Calculated properties

Task: estimate the r²SCAN with semicore states result for an O atom (bonded to 3 Ga at 1.87 to 1.93 Å) in amorphous indium gallium oxide with an atomic In:Ga ratio of 1:2 (no defects, quench #4) (remark: such values missed their lab check; a learned potential made the glass).
Answer: quadrupole coupling C_Q of ¹⁷O 4.99 MHz

Q: What does RPBE on rescaled r²SCAN geometries give for B trapped at a vacancy in hafnium in P63/mmc (exposed to B2H6 and H2 at 1 bar each, equilibrium vacancy population, compound formation suppressed) (remark: not checked against measurements; a site further from the vacancy may bind it more)?
A: The log10 of the solubility in B atoms per host atom (100 °C) is -16.4 and the log10 of the solubility in B atoms per host atom (400 °C) is -6.5.

Task: estimate the r²SCAN+rVV10 result for B3-type Zn0.67Mg0.33O:La with cation-site occupancies of 4.17% La and 2.08% compensating vacancies (0 GPa, Zn29Mg16La2O48 quasirandom supercell, single configuration).
Answer: effective coordination number of O 3.8 and mean bond length of O 1.972 Å

Task: estimate the LAK on r²SCAN geometries result for an O atom (bonded to 2 Ga and 1 Zn at 1.85 to 2.02 Å) (the lower in coupling of 2 such) in amorphous mixed oxide of indium, gallium and zinc in the atomic proportions 1:3:6 (no defects, quench #5) (remark: such values missed their lab check; a learned potential made the glass; the sign means little, as η is near 1).
Answer: quadrupole coupling C_Q of ¹⁷O 3.05 MHz

Task: estimate the HSE06//r²SCAN+rVV10 result for initially bare tetragonal SrTiO3(001), TiO2-ended, after adsorbing 5.0 HF per nm² (1.21 nm² cell) (remark: a rebuilt layer, which a real surface needn't reach).
Answer: shift of the vacuum level from the unmodified surface (against the potential deep in the slab) 0.49 eV

Task: estimate the DFT-r2SCAN result for Si_{Y}–Ca_{Y} in cubic yttrium oxide (charge state 0, at the Y site coordinated by 6 O at 2.25–2.33 Å) (remark: such values missed their lab check).
Answer: initial-state O 1s binding-energy shift from the perfect crystal (one atom 1.1 Å from the defect's centre) 0.37 eV, initial-state O 1s binding-energy shift from the perfect crystal (mean over 2 atoms 2.6 Å from the defect's centre) 0.80 eV, initial-state O 1s binding-energy shift from the perfect crystal (one atom 2.7 Å from the defect's centre) -0.23 eV, initial-state O 1s binding-energy shift from the perfect crystal (one atom 2.9 Å from the defect's centre) -0.31 eV, initial-state O 1s binding-energy shift from the perfect crystal (one atom 3.0 Å from the defect's centre) -0.19 eV and initial-state O 1s binding-energy shift from the perfect crystal (one atom 3.4 Å from the defect's centre) -0.53 eV

Task: estimate the r²SCAN+rVV10 on rescaled r²SCAN geometries result for B trapped at a vacancy of Al in NbAl3 in I4/mmm (the lowest of the inequivalent Al sites, B next to 4 Nb and 8 Al) (remark: not checked against measurements).
Answer: binding energy of interstitial B to the vacancy (positive if they attract, without zero-point energy) 2.26 eV and binding energy of interstitial B to the vacancy (positive if they attract, with zero-point energy from r2SCAN) 2.35 eV

Task: estimate the LAK on r²SCAN geometries result for an O atom (bonded to 2 In, 1 Ga and 1 Zn; 3.78 Å from the defect) at an O vacancy holding one H (charge +1; as H on metal; the missing O was bonded to 2 Ga; nearest metals Ga at 1.8 Å, Ga at 2.4 Å, Zn at 2.7 Å, Ga at 2.9 Å and Zn at 3.0 Å) in amorphous mixed oxide of indium, gallium and zinc in the atomic proportions 1:4:1 (remark: such values missed their lab check; a learned potential made the glass).
Answer: quadrupole coupling C_Q of ¹⁷O -2.47 MHz

Q: What does r²SCAN+rVV10 give for a C atom (in C4H10Ga; bonded to 3 H and C; C-C 1.54 Å) of the adsorbed product of the step O-H* + GaEt3 → O-GaEt2* + C2H6 on hydroxylated β-Ga2O3(010) at a terminal OH coverage of 5.8 nm⁻² and a bridging OH coverage of 5.8 nm⁻² (coverage 0.73 × 10¹⁴ cm⁻²) (remark: the product may have lower forms)?
A: The bond length C-H is 1.09 Å and the height above the adsorbate-free surface's top heavy atom is 1.6 Å.

Task: estimate the ωB97M-V//r²SCAN+rVV10 with a CCSD(T) cluster correction result for the etch step (*Si)2(*SiF)SiF + HF(g) → (*Si)2SiF2 + *SiHF (HF breaking the Si-Si dimer bond) on Si(100)(2×1)-F, one F atop each dimer atom (1.18 nm² supercell) (remark: not checked against measurements).
Answer: adsorption energy before reaction (negative if bound) -0.38 eV

Task: estimate the rev-vdW-DF2 result for Si2Cl6 on the Co-precovered (20.5 atoms nm⁻²), Co/Si-terminated CoSi(100) surface (supercell area of 1.17 nm²) (remark: this method missed its lab check on clean surfaces; it may split as it lands; an adsorbed state may be short-lived; it binds differently on the clean surface).
Answer: change in adsorption energy from the clean surface (positive if weaker) 0.81 eV

Task: estimate the DFT-r2SCAN result for Ir_{Ti} in AlTiN2 in I41/amd (ordered phase of the alloy) (remark: not checked against measurements).
Answer: solution energy (against bulk Ir and bulk Ti) 5.76 eV

Task: estimate the PBEsol on r²SCAN geometries result for the recoil ejection of N from the surface of pristine Mo(100) after an uptake of 7.6 N atoms nm⁻² (outward normal impulse on the nitrogen atom, bound to the surface via 4 molybdenum neighbors and recessed 0.03 Å from the highest atom, 0.79 nm² simulation cell at 0 K) (remark: the same calculation in r2SCAN missed its lab check on differences between elements' cohesive energies).
Answer: frozen-atom removal energy (to take neutral N far away with every atom frozen) 7.91 eV

Q: What does DFT-r2SCAN give for an In atom (bonded to 5 O; 3.57 Å from the defect) at interstitial H (charge -1; as H on metal; nearest metals In at 1.9 Å, In at 2.0 Å, Zn at 2.8 Å, In at 2.9 Å and Zn at 3.1 Å) in amorphous indium zinc oxide with an atomic In:Zn ratio of 1:2 (remark: such values missed their lab check, which had only other elements; a learned potential made the glass; usually not the lowest form at this charge)?
A: The quadrupole coupling C_Q of ¹¹⁵In is 180 MHz and the field-gradient asymmetry η is 0.52.

Task: estimate the HSE06 on r²SCAN geometries result for an In atom (bonded to 6 O; 3.58 Å from the defect) at interstitial H (charge -1; as a hydroxyl; nearest metals In at 2.6 Å, In at 2.6 Å, Zn at 2.8 Å, In at 2.9 Å and Zn at 3.1 Å) in amorphous mixed oxide of indium, gallium and zinc in the atomic proportions 2:1:2 (remark: such values missed their lab check, which had only other elements; a learned potential made the glass; it may ionize in a larger cell; metals trap two of the electrons, and in HSE06 such forms are almost never as stable as charge +1).
Answer: quadrupole coupling C_Q of ¹¹⁵In 138 MHz

Q: What does harmonic transition-state theory on optB88-vdW//rev-vdW-DF2 give for the bond-breaking step (CH3)3CNH2* → CH3C(CH2)(CH3)NH2* + H* on chlorine-precovered rhodium (111), 6.0 Cl nm⁻² (supercell area of 1.01 nm²) (remark: the same calculation in rev-vdW-DF2 missed its lab check on clean surfaces' barriers; the barrier may be too high, as the path starts above the reactants' lowest state; may be too fast, as any rise to the separated fragments isn't counted)?
A: The log10 of the forward rate constant in s⁻¹ (200 °C) is 4.9, the log10 of the forward rate constant in s⁻¹ (300 °C) is 6.3 and the log10 of the forward rate constant in s⁻¹ (400 °C) is 7.2.

Q: What does r²SCAN+rVV10 give for wurtzite Zn0.67Mg0.33O(0001) sandwiched between short-circuited Hf(0001) electrodes (8 cation layers, zigzag-chain ordered alloy, hcp Hf lattice-matched to the film, monodomain, layer 1 at the interface at the tail of P) (remark: not checked against measurements; an interface reacted)?
A: The density of states at the Fermi level in cation plane 1 is 0.11 per eV per cation, the density of states at the Fermi level in cation plane 2 is 0.0052 per eV per cation, the density of states at the Fermi level in cation plane 3 is 0.00098 per eV per cation, the density of states at the Fermi level in cation plane 4 is 0.00083 per eV per cation, the density of states at the Fermi level in cation plane 5 is 0.0011 per eV per cation and the density of states at the Fermi level in cation plane 6 is 0.0044 per eV per cation.

Q: What does PBEsol on r²SCAN+rVV10 geometries give for a shorted capacitor of polar (Pca21) Hf0.5Zr0.5O2 (001) between CoAl(110) electrodes (8 cation planes thick, ordered alloy, CsCl-type CoAl strained to fit the film, abrupt single-domain model, polarization counted from cubic fluorite) (remark: the same calculation in HSE06 missed its lab check; the electrode is strained by up to 6.9%; sensitive to spin)?
A: The electron barrier (interface that the polarization points away from) is 1.08 eV, the electron barrier (interface that the polarization points toward) is 2.15 eV and the hole barrier (interface that the polarization points toward) is 1.91 eV.

Task: estimate the HISS result for Lu_{Hf}–F_{O} in monoclinic hafnium oxide (O site surrounded by 3 Hf atoms averaging 2.08 Å away, m_tot(q = 0) = 0 μB, m_tot(q = -1) = 1 μB) (remark: depends on the cell's size; the carrier changes its orbital on the way; from an extrapolated curve; such barriers missed their lab check, and real ones can be far lower).
Answer: classical capture barrier from the configuration-coordinate curves (electron capture at charge 0) 0.18 eV and Marcus capture barrier (electron capture at charge 0) 0.19 eV

Q: What does RPBE//r²SCAN+rVV10 give for the reaction H2 → H* + H* (dissociative adsorption) on (2×1) oxygen-covered W(110) surface at half-monolayer coverage in threefold sites (1.13 nm² supercell) (remark: r2SCAN+rVV10 missed its lab check on barriers; a barrierless path may exist)?
A: The activation barrier (from the adsorbed state) is 0.22 eV, the transition-state energy (relative to the separated reactants) is 0.25 eV, the reverse barrier is 0.88 eV and the overall barrier (largest rise from any state to a later one) is 0.25 eV.

Task: estimate the r²SCAN on r²SCAN+rVV10 geometries result for an N atom (bonded to 2 C and Hf; one of 3 alike) of intact adsorbed Hf(NEt2)4 on amorphous SiO2 with 4.1 F atoms/nm² (coverage 0.69 × 10¹⁴ cm⁻²) (remark: one small patch, and a learned potential made the glass; the surface is metastable, as it has a lower form).
Answer: Bader charge of N (ground state) -1.26 e, Bader charge of N (with the core hole, counting its charge) -1.19 e, adsorbate's gain of Bader electrons with the core hole (which overstates the charge transfer) 0.07 and range of the initial-state N 1s shifts over the like atoms (highest less lowest) 0.29 eV

Task: estimate the r²SCAN on r²SCAN+rVV10 geometries result for a free-standing (001) film of 6 cation layers cut from monoclinic (P21/c) ZrO2 (2×1 cell, bare, doped with 2 Ga for Zr and 1 O vacancy per 54 Å² cell, dopants in the second cation layer) (remark: not checked against measurements; the doped film is only metastable).
Answer: solution energy (taking up β-Ga2O3 and giving off monoclinic ZrO2) 0.623 eV per Ga and change on doping in the vacuum-level step (face near the dopants minus far face) 0.34 eV

Q: What does PBEsol on r²SCAN geometries give for vacancy-assisted Ir migration in nickel disilicide in Fm-3m (substitutional on the Ni site, paired with a Ni vacancy, chemical potentials limited by the elemental phases or spontaneous vacancy formation, competing compounds neglected) (remark: the same calculation in r2SCAN missed its lab check; an upper bound; diffusion in real samples may be far faster)?
A: The activation energy of diffusion with equilibrium vacancies (Ni-rich) is 6.75 eV and the activation energy of diffusion with equilibrium vacancies (Si-rich) is 5.39 eV.

Task: estimate the DD-PBE0 on HSE06 geometries result for Co_{Hf} in zircon-type hafnium silicate (charge -2, spin 3/2, about Cs symmetry, nucleus: Co with 6 O at 2.05 to 2.33 Å, part of the defect and with the most spin) (remark: transition-metal guests' couplings missed their lab check; the orbital term is left out, and may be large).
Answer: isotropic ⁵⁹Co hyperfine coupling a -178 MHz and axial ⁵⁹Co hyperfine coupling b (A∥ = a + 2b) -12.2 MHz